amorphous La2O3, reaction La-O + HBr → La-Br + H-O of one molecule with one La-O bond, at one 2.48 Å bond picked as typical, with the attacked La bonded to 7 O, and the leaving O to 4 La at angles of 93°, 98° and 103° to the bond / r2SCAN+rVV10 (remark: this method missed its lab check on reaction energies; a learned potential made the glass; other bonds change too; the search is unsure in glasses with a metal; the molecule falls apart with no barrier; the attacked bond doesn't fully break; includes a lasting rearrangement of the glass) / reaction energy (from the free gas and the empty glass, negative if favourable) -1.12 eV
HCOOH* → CHOH* + O* on Ru(0001) with 3.1 Me-amd per nm², 1.59 nm² cell, Me-amd: N,N'-dimethylacetamidinate / RPBE//rev-vdW-DF2 (remark: not checked against measurements; an adsorbed state may be short-lived) / reaction energy (each species adsorbed separately) 0.15 eV
Ge(110) covered by 1 ML H (one per top Ge atom), etch step (*Ge)(*GeH)2Ge• + HF(g) → (*Ge)(*GeH)2GeF + H(g) (the dangling bond taking F from HF), surface unit cell of 1.36 nm² / HSE06-D3(BJ)//r2SCAN+rVV10 (remark: not checked against measurements) / reaction energy (from the separated reactants to the separated products) 1.14 eV
(110) surface of tantalum carrying 3.3 F per nm² on the terrace, etch step *TaOF + *F → TaOF2(g) (the Ta is an adatom, and takes F from the terrace), surface unit cell of 1.23 nm² / RPBE//r2SCAN+rVV10 (remark: not checked against measurements) / reaction energy (to the adsorbed product in its lowest form found) 0.17 eV
cyclo[CCCH2CH2CCCH2CH](ads) + O(ads) → cyclo[CCCH2CH2CCCHCH](ads) + OH(ads) on Ir(100) / optB88-vdW//rev-vdW-DF2 (remark: not checked against measurements) / reaction energy (each species adsorbed separately) -0.13 eV
the reaction Ni(CH3N(CH3)CH2C(CH3)O)* → Ni* + CH3N(CH3)CH2C(CH3)O* on Al-terminated NiAl(100) / optB88-vdW//rev-vdW-DF2 (remark: this method puts whole depositions too far uphill) / reaction energy (each species adsorbed separately) -0.42 eV
reaction Ni(tmeda)Cl* → Ni(tmeda)* + Cl* on Ni/Si-terminated NiSi(010) (axes b < a < c), tmeda: tetramethylethylenediamine / RPBE//rev-vdW-DF2 (remark: this method puts whole depositions too far uphill; may include a sideways shift of the top layer, which this method favours) / reaction energy (each species adsorbed separately) -0.34 eV
surface reaction H2O* → OH* + H* over Rh(111) in the presence of 1.9 adsorbed acac groups per nm², 1.57 nm² cell, acac: acetylacetonate / optB88-vdW//rev-vdW-DF2 (remark: not checked against measurements) / reaction energy (each species adsorbed separately) 0.27 eV
*AlH(CH3) → *Al(CH3) + *H on Ni2Al3(10-11) (Al-terminated) / rev-vdW-DF2 (remark: this method puts whole depositions too far uphill) / reaction energy (each species adsorbed separately) -0.14 eV
hydrogen-passivated (2×1) reconstruction of the germanium (001) surface, outside the reaction site, reaction BCl3(g) → BCl2* + Cl* (dissociative adsorption; BCl2 goes to the Ge atom and Cl to the Sn atom) at neighbouring atoms of two dimers in one row (bare Ge and bare Sn), surface cell area 2.56 nm² / HSE06-D3(BJ)//r2SCAN+rVV10 with a ωB97M-V cluster correction (remark: not checked against measurements) / reaction energy (from the separated reactants to the product) -1.80 eV
GeS2 (amorphous), reaction S-S + HBr → S-Br + H-S of one molecule with one S-S bond, chosen typical bond 2.06 Å, attacked S 1×S + 1×Ge, leaving S 1×S + 1×Ge at 102° to the bond / r2SCAN on r2SCAN+rVV10 geometries (remark: the same calculation in r2SCAN+rVV10 missed its lab check on reaction energies; a learned potential made the glass) / reaction energy (from the free gas and the empty glass, negative if favourable) 0.58 eV
m-HfO2(-111) fluorinated to 18.3 F per nm², ligand transfer F* + B(OCH3)3 → OCH3* + BF(OCH3)2, which hands OCH3 to a top Hf atom (originally bonded to 5 F and 3 O), surface unit cell of 1.31 nm² / HSE06-D3(BJ)//r2SCAN+rVV10 (remark: not checked against measurements; other bonds change too; the starting site has a lower form; the surface is metastable, as it has a lower form) / reaction energy (from the separated reactants to the adsorbed products, before desorption) -0.46 eV
surface reaction Mo(acetylacetonate)* + O* → Mo* + CH3C(O)2CHC(CH3)O* on Mo(111), acac: acetylacetonate / r2SCAN+rVV10//rev-vdW-DF2 (remark: this method puts whole depositions too far uphill) / reaction energy (each species adsorbed separately) 0.67 eV
reaction hfac* + HI* → Hhfac* + I* on Cu(111), Hhfac: hexafluoroacetylacetone (enol), hfac: hexafluoroacetylacetonate / rev-vdW-DF2 (remark: not checked against measurements) / reaction energy (each species adsorbed separately) -1.49 eV
Al3O3N (amorphous), reaction Al-O + HBr → Al-Br + H-O of one molecule with one Al-O bond, one reaction site chosen for its low-lying saddle point, scissile bond 1.95 Å, target Al with a first shell of 4 O and 1 N, leaving O shared by 3 Al at 109° and 138° to the scissile bond / r2SCAN+rVV10 (remark: this method missed its lab check on reaction energies; a learned potential made the glass; other bonds change too; the search is unsure in glasses with a metal; the molecule falls apart with no barrier) / reaction energy (from the free gas and the empty glass, negative if favourable) 1.27 eV
α-Al2O3(0001) hydroxylated to 15.3 bridging OH/nm², reaction O-H* + LaCp3 → O-La(C5H5)2* + CpH (first ligand exchange), 1.37 nm² surface cell / RPBE//r2SCAN+rVV10 (remark: not checked against measurements) / reaction energy (from the separated reactants to the separated products) 0.46 eV / reaction energy (from the separated reactants to the adsorbed products, before desorption) 0.96 eV / desorption energy of the gaseous product -0.50 eV
amorphous SiO2 with 4.1 OH per nm², etch step (*O)SiF3 + HCl(g) + NH3(g) → *OH + NH3(g) + SiClF3(g) (HCl breaking the last Si-O back bond, with NH3 as the proton's relay; once the site has reacted with 2 HF), at the Si that starts bonded to F at 1.56, F at 1.57, F at 1.57 and O at 1.60 Å, whose 1.60 Å bond breaks, 1.45 nm² cell / RPBE//r2SCAN+rVV10 (remark: not checked against measurements; one patch of a glass that a learned potential made; one site of one small amorphous model; the product is barely a minimum; the surface is metastable, as it has a lower form) / reaction energy (from the separated reactants to the adsorbed products, before desorption) 0.29 eV / desorption energy of both gaseous products -0.31 eV
RuAl(110), terrace coverage 1.0 Br/nm², etch step *RuBr + *Br → RuBr2(g) (the Ru is an adatom, and takes Br from the terrace), surface unit cell of 1.00 nm² / RPBE//r2SCAN+rVV10 (remark: not checked against measurements; its electronic state is in doubt; r2SCAN+rVV10's magnetism here may be an artefact) / reaction energy (to the adsorbed products, before desorption) 0.30 eV
the reaction SiH2I2* → SiHI2* + H* on Si-terminated MnP-type RhSi(011) (axes b < a < c) precovered with 12.6 Si per nm², 1.58 nm² cell / optB88-vdW//rev-vdW-DF2 (remark: not checked against measurements; the search may have missed a lower arrangement of the layer) / reaction energy (each species adsorbed separately) -0.79 eV
amorphous SiOCN containing 11 atomic percent hydrogen (modeled as Si40O40N18C10H14), reaction Si-C + HBr → Si-Br + H-C of one molecule with one Si-C bond, reacting bond 1.98 Å, picked for a low TS and a low product, attacked Si CN = 2 O + 1 N + 1 C, leaving C CN = 2 H + 2 Si, angles to the bond 97°/109°/140° / r2SCAN on r2SCAN+rVV10 geometries (remark: the same calculation in r2SCAN+rVV10 missed its lab check on reaction energies; the glass is a bond-switching model) / reaction energy (from the free gas and the empty glass, negative if favourable) -2.35 eV
elementary step cod* → cyclo[CH2CH2CHCHCH2CHCHCH]* + H* on the Pt(111) surface, cod: 1,5-cyclooctadiene / rev-vdW-DF2 (remark: not checked against measurements) / reaction energy (each species adsorbed separately) -0.33 eV
the reaction cyclo[CH2CH2CH2CH2CH2CH2CH2CH2]* → cyclo[CH2CH2CH2CH2CH2CH2CH2CH]* + H* on Al/Cu-terminated η2-CuAl(001) (axes b < c < a) / r2SCAN+rVV10//rev-vdW-DF2 (remark: not checked against measurements) / reaction energy (each species adsorbed separately) 0.11 eV
reaction Al(N(CH3)2)3* + CuCl* → Al(N(CH3)2)3Cl* + Cu* on Al/Cu-terminated θ-CuAl2(101) / rev-vdW-DF2 (remark: this method puts whole depositions too far uphill; the surface itself rearranges) / reaction energy (each species adsorbed separately) -0.14 eV
SiI2N(CH3)2* dissociation to SiIN(CH3)2* and I* on C54-phase TiSi2(131) with mixed Si/Ti termination (indexed with a < b < c) / rev-vdW-DF2 (remark: not checked against measurements; an adsorbate has partly split; a bond is so stretched that an adsorbate may be little more than its pieces) / reaction energy (each species adsorbed separately) -1.32 eV
AlF2–I bond-breaking step AlF2I* → AlF2* + I* on Al-terminated D023-ZrAl3(110) / optB88-vdW//rev-vdW-DF2 (remark: this method puts whole depositions too far uphill) / reaction energy (each species adsorbed separately) 0.04 eV
bare AlN(10-10), etch step *Al + *NH2 + HBr(g) → *Al-Br + NH3(g) (HBr turning NH2 into NH3; once the site has reacted with 2 HBr), 0.93 nm² cell / RPBE//r2SCAN+rVV10 (remark: not checked against measurements; other bonds change too) / reaction energy (from the separated reactants to the separated products, at the best site found) 0.66 eV
SiCl2(ads) → SiCl(ads) + Cl(ads) on Si-terminated Mo3Si(110) at an Cl precoverage of 4.4 nm⁻², 1.35 nm² surface supercell / optB88-vdW//rev-vdW-DF2 (remark: not checked against measurements) / reaction energy (each species adsorbed separately) -0.04 eV
Hf2Si2O5N2 (amorphous), reaction Si-O + NH3 → Si-NH2 + H-O of one molecule with one Si-O bond, at a representative 1.59 Å Si–O bond, attacked Si coordinated by 4 O, leaving O by 1 Si and 1 Hf, Si–O–Hf angle 129° / r2SCAN+rVV10 (remark: this method missed its lab check on reaction energies; a learned potential made the glass; other bonds change too; the search is unsure in glasses with a metal) / reaction energy (from the free gas and the empty glass, negative if favourable) 0.65 eV
otherwise H-covered InN(0001)-2×2 with N adatoms, reaction OH* + H* → H2O(g) (recombinative desorption) at an adatom and the nearest rest atom (N-H and In-OH), 1.30 nm² cell / r2SCAN+rVV10 (remark: not checked against measurements) / reaction energy (to the adsorbed products, before desorption) 2.43 eV
surface reaction CHC(CH)N_ads → CHCCH_ads + N_ads on CoSi2(110), Co/Si termination / rev-vdW-DF2 (remark: not checked against measurements) / reaction energy (each species adsorbed separately) 1.44 eV
the reaction Ni(tmeda)Cl2* + Si* → Ni(tmeda)Cl* + SiCl* on Ni(111), tmeda: tetramethylethylenediamine / optB88-vdW//rev-vdW-DF2 (remark: this method puts whole depositions too far uphill) / reaction energy (each species adsorbed separately) -1.11 eV
hydrogenated amorphous Si network (H12Si108) in which 10% of the atoms are H, reaction Si-H + HCl → Si-Cl + H2 of one molecule with one Si-H bond, scissile Si–H bond of 1.49 Å, picked for low TS energy, attacked Si bound to H at 1.49 Å and Si at 2.34, 2.36, 2.37 Å, leaving H bound to 1 Si / r2SCAN+rVV10 (remark: this method missed its lab check on reaction energies; a learned potential made the glass; some cells of the glass have a lower form) / reaction energy (from the free gas and the empty glass, with the by-product removed to the gas, negative if favourable) 0.05 eV